Formula  Symmetry  Functional  Remark  Heat of formation [eV atom⁻¹]
Hf4Zr2GaSb2  No. 38  PBEsol  -  -0.62
PbSrHfS4  Cmmm  LDA  doubtful: it includes the strain energy of another functional's geometry  -1.42
Co4Pd  No. 164  PBEsol  -  0.07
MgLaAg  No. 189  r2SCAN  -  -0.28
Fe2Al3Si  No. 227  LDA  doubtful: it includes the strain energy of another functional's geometry  -0.51
ordered Ba0.5Sr0.5Bi2O4  No. 8  MACE-MPA-0+D3(BJ) (machine-learned potential)  -  -1.91
Cs4MgAsP  No. 160  r2SCAN+D3(BJ)  doubtful: it includes the strain energy of another functional's geometry  -0.50
Cd2HgSeTe2  No. 8  r2SCAN  -  -0.49
FrK2CrO4  No. 121  HSE06  doubtful: it includes the strain energy of another functional's geometry  -1.75
Co2Ni4Al9  R3  HSE06  doubtful: it includes the strain energy of another functional's geometry  -0.54
Co11Cu3  No. 187  r2SCAN+rVV10  doubtful: it includes the strain energy of another functional's geometry  0.06
InGa4P5  R3m  r2SCAN+D3(BJ)-ATM  doubtful: it includes the strain energy of another functional's geometry  -0.46